Computed values

formula  system  method  remark  result
Zn_6/α-cristobalite SiO2(101) with 4.9 single Si–OH groups per nm²  lowest in energy among the flat-lying isomers  r²SCAN+rVV10  the flat form isn't level  shortest intracluster Zn–Zn distance 2.52 angstrom; shortest distance to a surface O atom 2.70 angstrom; Bader charge transfer from the cluster to the support (positive when the cluster loses electrons) 0.18 e; net Hirshfeld spin moment of the cluster 0.0 μ_B; binding energy of the cluster to the surface, relative to the free cluster in the same frozen geometry (positive if bound) 0.99 eV
Zn_n cluster (n = 5) adsorbed on a 1T-phase HfS2 monolayer  minimum-energy piled-up or vertical arrangement  r²SCAN+rVV10  -  shortest intracluster Zn–Zn distance 2.33 angstrom; shortest distance to a surface S atom 2.44 angstrom; Bader charge transfer from the cluster to the support (positive when the cluster loses electrons) 1.37 e; net Hirshfeld spin moment of the cluster 0.0 μ_B; binding energy of the cluster to the surface, relative to the free cluster in the same frozen geometry (positive if bound) 3.23 eV